Calculated properties

compound	symmetry	case	method	remark	mean Fermi velocity vF [×10⁵ m/s]
Pd5CdAs	P4/mmm	r2SCAN structure	r²SCAN	-	7.25
tetragonal Ta5Ni4P4	No. 87	r²SCAN geometry	LAK	-	3.25
monoclinic Ba2Mg3Si4	No. 12	DFT-r2SCAN optimised structure, b0 < a0 < c0	LAK	-	3.76
monoclinic La6Ge3I5	No. 12	r2SCAN-relaxed structure, b < c < a	LAK	without dispersion, so weakly bound layers or chains may lie too far apart	4.38
YCd3	Cmcm	r2SCAN structure, axes c < a < b	r2SCAN with spin–orbit coupling	-	6.88
C36 NbZn2	P63/mmc	r2SCAN structure	HSE06	-	4.75
tetragonal Pt5ZnAs	No. 123	r²SCAN geometry	LAK	-	5.86
tetragonal Pd5InP	No. 123	r²SCAN geometry	LAK	-	7.01
D022 Al3Ta	I4/mmm	r2SCAN structure	r2SCAN with spin–orbit coupling	-	3.81
orthorhombic Li7Ge2	No. 65	r²SCAN meta-GGA geometry, axes labelled b, a, c from longest to shortest	r²SCAN	-	6.17
Zr5Sn3N	P63/mcm	r2SCAN structure	r²SCAN	-	3.27
tetragonal Pt5GaP	No. 123	r²SCAN geometry	GGA-PBEsol	the lattice has imaginary phonons at 295 K in one or more functionals	6.33
hexagonal LiPt	No. 187	r²SCAN geometry	HSE06	-	11.4
cubic strontium disilicide	No. 212	r²SCAN geometry	r2SCAN with spin–orbit coupling	its Fermi surface is small, so slight doping could change this greatly; it has a gap, or nearly one, in some functional, so may be no metal	2.73
LuAlB4	Pbam	r2SCAN structure, axes c < a < b	HSE06	-	8.76
hexagonal Sc5Pt9Si7	No. 174	r²SCAN geometry	LAK	-	2.81
BaMg2	P63/mmc	r2SCAN structure	r2SCAN with spin–orbit coupling	-	4.14
Au2HfAl	Fm-3m	r2SCAN structure	HSE06	the lattice has imaginary phonons at 295 K in one or more functionals	10.7
tetragonal Pt3Ga	No. 140	r²SCAN geometry	r2SCAN with spin–orbit coupling	the lattice has imaginary phonons at 295 K in one or more functionals	3.93
tetragonal SrNi2Sb2	No. 139	r²SCAN geometry	GGA-PBEsol	-	6.11
PtSbSe	P213	r2SCAN structure	HSE06	-	5.39
orthorhombic LaAu	No. 63	r2SCAN-optimized geometry with lattice parameters a < c < b	GGA-PBEsol	-	5.28
orthorhombic TiNi2Cu	No. 59	r2SCAN-optimized geometry with lattice parameters a < c < b	GGA-PBEsol	-	4.03
orthorhombic Ca7Tl3N2	No. 65	r²SCAN meta-GGA geometry, axes labelled b, a, c from longest to shortest	HSE06	-	6.30